Calculated properties

Task: estimate the LDA result for a sheet of 2H-SnS2 (P-3m1) (1 layer).
Answer: electron affinity χ 5.58 eV
In experiments on SnS2 (P-3m1), the electron affinity is 4.16 eV (single crystal, 300 K, slight surface contamination, possible band bending, XPS and IPES).

Q: What does GGA-PBEsol give for Al2ScGaN4 (Cm)?
A: The average distance from Al to its 6 nearest neighbors is 2.076 angstrom.

Q: What does HSE06@PBE give for Mg2SnSiN4 (I-4)?
A: The calculated largest eigenvalue gap in the neighborhood of the Fermi level is 3.226 eV and the calculated HOMO-LUMO energy gap ΔE_HL is 3.226 eV.

Q: What does GGA-PBEsol give for a (100)-oriented film of ordered Ga0.4Al0.6As (roughly 8 Å in thickness, a {110} face of the cubic parent, outermost arsenic substituted with phosphorus)?
A: The electron affinity χ is 4.22 eV.

Task: estimate the PBEsol+D3(BJ) result for the rock-salt barium sulfide (110) surface (Fm-3m) (11.4 Å thick film).
Answer: electron affinity χ 2.21 eV
In the lab, BaS (cubic, Fm-3m) shows an electron affinity of 0.84 eV (800 K).

Q: What does MACE-MPA-0 (machine-learned potential) give for a neutral missing Ba atom (v_Ba) (site 1 of 2) in Ba3TaTi2O9 (P-3m1) (30-atom cell, chemical potentials of the pure elements)?
A: The energy of formation is 3.62 eV.

Task: estimate the GGA-PBE result for the (010) surface of Mg2CdHgTe4 (Cm) (9.3 Å film).
Answer: E_surf 0.22 J/m2

Task: estimate the GGA-PBE result for a neutral missing C atom (v_C) in Zr4CN3 (Pmmm) (calculated in a cell of 32 atoms).
Answer: near-Fermi-level density of states (DOS, window half-width ≈ 0.4 eV) 0.336 states/eV per atom

Task: estimate the PET-OMat-S (machine-learned potential) result for Y2Ni2Al (Immm).
Answer: mean atomic volume 18.8 A^3/atom

Task: estimate the GGA-PBEsol result for a neutral missing W atom (v_W) in WMo2Si6 (C222) (36-atom cell, chemical potentials of the pure elements).
Answer: energy of formation 2.68 eV

Q: What does r²SCAN give for a neutral Ag-on-Ir antisite defect (Ag_Ir) (next to 2 Ag, 2 Ir, 4 Mo and 4 W) in W4Mo2Ir3Ag3 (Pm) (calculated in a cell of 24 atoms)?
A: The average outward breathing displacement of the defect's nearest neighbours is 0.028 angstrom and the largest displacement of a host atom is 0.060 angstrom.

Q: What does SevenNet-0 (machine-learned potential) give for a neutral Al vacancy (site 2 of 6) in GaAl6PAs6 (P1) (28-atom cell, from the pure elements)?
A: The energy of formation is 2.75 eV.

Q: What does BLYP give for CoNiTi2O6 (R3) (remark: not the ground state)?
A: The net magnetic moment μ is 0.50 μB/atom.

Task: estimate the GGA-PBE result for the (11-20) surface of PtPdSi4 (R-3m) (4.4 Å film).
Answer: work function Φ 4.58 eV

Task: estimate the GGA-PBEsol result for In2AlGaP2As2 (Pm).
Answer: mean atomic volume 23.9 A^3/atom

Q: What does optB88-vdW give for SnPt3S2Se6 (P3m1)?
A: The near-Fermi-level density of states (DOS, window half-width ≈ 0.4 eV) is 0.147 states/eV per atom.

Q: What does GGA-PBE give for S substituting for N in δ′-NbN (P63/mmc) (1 in 18)?
A: The substitution energy is 3.08 eV.

Task: estimate the AM05 result for a neutral missing Sb atom (v_Sb) in InAlPSb (R3m) (28-atom cell, chemical potentials of the pure elements) (remark: doubtful: it includes the strain energy of another functional's geometry).
Answer: energy of formation 0.38 eV

Q: What does GGA-PBE give for the L12 AlCu3 (111) surface (Pm-3m) (6.4 Å thick film)?
A: The work function Φ is 4.78 eV.

Task: estimate the MACE-MPA-0 (machine-learned potential) result for the CrNbC2 (11-20) surface (P-6m2) (4.4 Å thick film).
Answer: E_surf 2.34 J/m2

Task: estimate the PET-OMat-S (machine-learned potential) result for Ga2In2AsSb3 (Cm).
Answer: B_0 43 GPa

Task: estimate the PW91 result for CuZnSe2 (R3m).
Answer: near-Fermi-level density of states (DOS, window half-width ≈ 0.4 eV) 0.482 states/eV per atom

Q: What does GGA-PBEsol give for the Zr2Ir (101) surface (I4/mcm) (4.3 Å thick film)?
A: The E_surf is 1.91 J/m2.

Task: estimate the HSE06@PBE result for the ordered Mg0.5Cd0.5Te (11-20) surface (R3m) (4.6 Å thick film).
Answer: electron affinity χ 3.03 eV